DFT results

Within HSE06, the (100) surface of Ba3Sr2Pt [Immm] (8.8 Å film) (remark: doubtful: it includes the strain energy of another functional's geometry) is found to have a surface energy of 0.41 J/m². Within EAM (force field), PtPd2Cu [Cmcm] (remark: without LO-TO splitting) is found to have a top optical phonon of 226 cm⁻¹. Within LDA, Mg incorporated on the Zr sublattice in zirconium monosulfide [P4/nmm] (5% Mg-doped) is found to have a density of states within about 0.4 eV of the Fermi level of 0.574 states/eV per atom. a Nb2VSe4(010) slab [C2/m] (thickness t = 6.9 Å) was studied in LDA (remark: not the ground state), where its net moment equals 0.41 μB per atom. Within PBEsol, SnSi7C2 [Cm] is found to have a density of states within about 0.4 eV of the Fermi level of 0.079 states/eV per atom. Within MACE-MPA-0 (machine-learned potential), an InGa2BAs4(010) slab [Cm] (thickness t = 5.9 Å) is found to have a surface energy of 0.38 J/m². Within HSE06, Zn incorporated on the Al sublattice in Ca2LaAlN [P2/m] (site fraction 1/6) is found to have a substitution energy of 0.31 eV. Ta incorporated on the Mo sublattice (site 1 of 2) in α-nickel molybdate (site fraction 1/4) was studied in HSE06 (remark: doubtful: it includes the strain energy of another functional's geometry), where its substitution energy equals -0.49 eV.